{"formula": "phosphosilicate glass with one P to eight Si (modelled as Si32P4O74)", "case": "reaction P=O + NH3 → P(NH2)-OH of one molecule with one P=O bond, at one 1.46 Å bond picked as typical, with the attacked P bonded to O at 1.46, O at 1.55, O at 1.57 and O at 1.57 Å, and the double bond's O to 1 P", "xc": "PBE0-D3(BJ) on r²SCAN+rVV10 geometries", "remark": "the same calculation in r2SCAN+rVV10 missed its lab check on reaction energies; the glass is a bond-switching model", "energy change on reaction, starting from the free gas and the gas-free glass (negative when favoured) [eV]": 0.52}